Computed values

the reactant complex of the gas-phase reaction SiCl3(CH2CH2CH3) + Si(NH2)3 → SiCl2(CH2CH2CH3) + SiCl(NH2)3, doublet; second reactant: a molecular model of a K centre, which is a threefold Si with an unpaired electron; surface modeled: silicon nitride
functional: PW6B95-D3(BJ)//ωB97X-D3(BJ)
remark: not checked against measurements
enthalpy at 298 K relative to the separated reactants: -22.8 kJ/mol

product complex of the gas-phase reaction HfCpCl3 + Si(OCH3)(OSiH3)3 → Hf(OSi(OSiH3)3)Cl3 + cyclo[CH(CH3)CHCHCHCH], singlet; second reactant: a molecular model of a methoxy group; surface modeled: silica
functional: PBE0-D3(BJ)//ωB97X-D3(BJ)
remark: not checked against measurements
enthalpy at 298 K relative to the separated reactants: -80.2 kJ/mol

reactant complex (RC) of the oxidative addition Mo(C$_{6}$H$_{6}$)(CO)$_{2}$(g) + NH$_{3}$(g) → MoH(C$_{6}$H$_{6}$)(NH$_{2}$)(CO)$_{2}$(g), spin-zero state
functional: PW6B95-D3(BJ)//ωB97X-D3(BJ)
remark: not checked against measurements
enthalpy at 298 K relative to the separated reactants: -115.4 kJ/mol

reactant complex of the gas-phase reaction Hf(CH3O)3Cp + SiH3OH → Hf(OSiH3)(CH3O)3 + CpH, singlet; second reactant: a molecular model of a lone silanol, in its smallest model; surface modeled: silica
functional: r²SCAN-D4//ωB97X-D3(BJ)
remark: not checked against measurements
enthalpy at 298 K relative to the separated reactants: -49.6 kJ/mol

the reactant complex of the gas-phase reaction Al(CH3CH(CH3)O)(CH3)2 + SiH3OH → Al(OSiH3)(CH3)2 + CH3CH(CH3)OH, singlet; second reactant: a molecular model of a lone silanol, in its smallest model; surface modeled: silica
functional: PW6B95-D3(BJ)//ωB97X-D3(BJ)
remark: not checked against measurements
enthalpy at 298 K relative to the separated reactants: -71.5 kJ/mol

reactant complex of the gas-phase protolysis MnCp2 + N2H4 → Mn(NH2NH)Cp + CpH, sextet
functional: PW6B95-D3(BJ)//ωB97X-D3(BJ)
remark: not checked against measurements; a ground state's spin is unsure
enthalpy at 298 K relative to the separated reactants: -42.1 kJ/mol

intermediate of the gas-phase reaction C6H5NH2 + SiCl(OSiH3)3 → HCl + Si(OSiH3)3(NHC6H5), singlet, whose only reacting bonds are the old H-N and the new Si-N; second reactant: a molecular model of a chloride; surface modeled: silica
functional: r²SCAN-D4//ωB97X-D3(BJ)
remark: not checked against measurements
enthalpy at 298 K relative to the separated reactants: 13.3 kJ/mol

reactant complex of the gas-phase reaction Si(CH3)2(N(CH3)2)2 + C6H5OH → Si(CH3)2(OC6H5)(N(CH3)2) + HN(CH3)2, singlet; second reactant: a molecular model of a phenolic hydroxyl; surface modeled: an oxidised carbon mask, or a resist
functional: r²SCAN-D4//ωB97X-D3(BJ)
remark: not checked against measurements
enthalpy at 298 K relative to the separated reactants: -41.4 kJ/mol

reactant-complex minimum on the gas-phase potential energy surface for the protolysis TiI4 + HN(CH3)2 → Ti(N(CH3)2)I3 + HI, singlet state
functional: PBE0-D3(BJ)//ωB97X-D3(BJ)
remark: not checked against measurements
enthalpy at 298 K relative to the separated reactants: -70.2 kJ/mol

reactant complex of the gas-phase reaction Hf(CH3O)3Cp + Si(NH2)4 → Hf(NHSi(NH2)3)(CH3O)3 + CpH, singlet; second reactant: a molecular model of an amino group; surface modeled: silicon nitride
functional: PBE0-D3(BJ)//ωB97X-D3(BJ)
remark: not checked against measurements
enthalpy at 298 K relative to the separated reactants: -44.2 kJ/mol

the product complex of the gas-phase ligand exchange AlF3 + Al(CH3)2Cl → AlClF2 + Al(CH3)2F, singlet
functional: r²SCAN-D4//ωB97X-D3(BJ)
remark: not checked against measurements
enthalpy at 298 K relative to the separated reactants: -204.8 kJ/mol

gas-phase ligand-exchange intermediate (reactants WO2Cl2 + BH3, products WH(O)2Cl + BH2Cl), singlet, both breaking and forming bonds present
functional: PBE0-D3(BJ)//ωB97X-D3(BJ)
remark: not checked against measurements
enthalpy at 298 K relative to the separated reactants: -56.9 kJ/mol

reactant complex (Ru(C$_{6}$H$_{6}$) + Si(OH)$_{4}$ → RuH(OSi(OH)$_{3}$)(C$_{6}$H$_{6}$), gas phase), triplet; second reactant: a molecular model of a silanol, in a model with no Si-H; surface modeled: silica
functional: PW6B95-D3(BJ)//ωB97X-D3(BJ) (ωB97X-V for some structures)
remark: not checked against measurements
enthalpy at 298 K relative to the separated reactants: -68.3 kJ/mol

initial complex of ScCl$_{3}$ with SiH(CH$_{3}$)$_{3}$ on the gas-phase ligand-exchange pathway to ScHCl$_{2}$ + SiCl(CH$_{3}$)$_{3}$, spin-zero state
functional: PW6B95-D3(BJ)//ωB97X-D3(BJ)
remark: not checked against measurements
enthalpy at 298 K relative to the separated reactants: -75.5 kJ/mol

exit-channel complex of the gas-phase MoO$_{2}$Cl$_{2}$ + Si$_{2}$H$_{6}$ → MoH(O)$_{2}$Cl + SiH$_{3}$SiH$_{2}$Cl ligand exchange, spin-zero state
functional: PW6B95-D3(BJ)//ωB97X-D3(BJ)
remark: not checked against measurements
enthalpy at 298 K relative to the separated reactants: 22.7 kJ/mol

reactant-side complex (gas-phase silylation, MoBr$_{4}$ + SiH$_{4}$ → Mo(SiH$_{3}$)Br$_{3}$ + HBr), spin triplet
functional: ωB97M-V//ωB97X-D3(BJ)
remark: not checked against measurements
enthalpy at 298 K relative to the separated reactants: -5.7 kJ/mol